r2SCAN shifted to the HSE06 gap run on Sr5Si2N6 (C2/c, no. 15) finished: RI (long-wavelength limit) = 2.18, high-frequency relative permittivity = 4.73, real refractive index (589 nm) = 2.28, static electronic birefringence = 0.049, birefringence at 589 nm = 0.067, photon energy hν at the 1 per micron onset of direct absorption = 3.30 eV
r2SCAN+rVV10 shifted to the HSE06 gap run on Ag2PbRuCl8 (P-1, no. 2) finished: RI (long-wavelength limit) = 2.81, high-frequency relative permittivity = 7.92, real refractive index (589 nm) = 1.85, static electronic birefringence = 0.741, birefringence at 589 nm = 0.615, photon energy hν at the 1 per micron onset of direct absorption = 0.90 eV
r2SCAN shifted to the HSE06 gap run on Zn2MoO4(TeO3) (P2_1, no. 4) finished: RI (long-wavelength limit) = 2.00, high-frequency relative permittivity = 4.00, real refractive index (589 nm) = 2.05, static electronic birefringence = 0.025, birefringence at 589 nm = 0.030, Abbe number (νd) = 27
r2SCAN shifted to the HSE06 gap run on LaAuOTe (P4/nmm, no. 129) finished: RI (long-wavelength limit) = 3.01, high-frequency relative permittivity = 9.06, real refractive index (589 nm) = 3.51, static electronic birefringence = 0.099, birefringence at 589 nm = 0.115, photon energy hν at the 1 per micron onset of direct absorption = 1.71 eV
r2SCAN+rVV10 shifted to the HSE06 gap run on K3As2Br9 (P-3m1, no. 164) finished: RI (long-wavelength limit) = 2.26, high-frequency relative permittivity = 5.11, real refractive index (589 nm) = 2.53, static electronic birefringence = 0.016, birefringence at 589 nm = 0.047, photon energy hν at the 1 per micron onset of direct absorption = 2.47 eV
r2SCAN+rVV10 shifted to the HSE06 gap run on LiSrTeBr (R-3m, no. 166) finished: RI (long-wavelength limit) = 2.06, high-frequency relative permittivity = 4.24, real refractive index (589 nm) = 2.15, static electronic birefringence = 0.018, birefringence at 589 nm = 0.024, Abbe number (νd) = 16
r2SCAN shifted to the HSE06 gap run on TlAgF5 (Immm) finished: RI (long-wavelength limit) = 1.77, high-frequency relative permittivity = 3.13, real refractive index (589 nm) = 1.94, static electronic birefringence = 0.249, birefringence at 589 nm = 0.378, photon energy hν at the 1 per micron onset of direct absorption = 2.73 eV
r2SCAN shifted to the HSE06 gap run on melilite-type Ba2CuGe2O7 finished: RI (long-wavelength limit) = 1.71, high-frequency relative permittivity = 2.93, real refractive index (589 nm) = 1.74, static electronic birefringence = 0.020, birefringence at 589 nm = 0.028, Abbe number (νd) = 41
r2SCAN+U shifted to the HSE06 gap run on ZnFe(CO3)2 (P-1) finished: RI (long-wavelength limit) = 1.80, high-frequency relative permittivity = 3.24, real refractive index (589 nm) = 1.83, static electronic birefringence = 0.228, birefringence at 589 nm = 0.244, Abbe number (νd) = 45
r2SCAN+rVV10 shifted to the HSE06 gap run on LiTlAgCl3 (P2_1/m, no. 11) finished: RI (long-wavelength limit) = 1.97, high-frequency relative permittivity = 3.88, real refractive index (589 nm) = 2.03, static electronic birefringence = 0.049, birefringence at 589 nm = 0.055, Abbe number (νd) = 24
r2SCAN shifted to the HSE06 gap run on dicesium lithium hexacyanochromate(III) (Fm-3m, no. 225) finished: RI (long-wavelength limit) = 1.63, high-frequency relative permittivity = 2.64, real refractive index (589 nm) = 1.65, Abbe number (νd) = 41, photon energy hν at the 1 per micron onset of direct absorption = 4.83 eV, computed offset of the absorption onset above the band gap = 0.28 eV
r2SCAN+rVV10 shifted to the HSE06 gap run on CsCuCl2 (R-3m, no. 166) finished: RI (long-wavelength limit) = 1.49, high-frequency relative permittivity = 2.21, real refractive index (589 nm) = 1.50, static electronic birefringence = 0.068, birefringence at 589 nm = 0.070, Abbe number (νd) = 39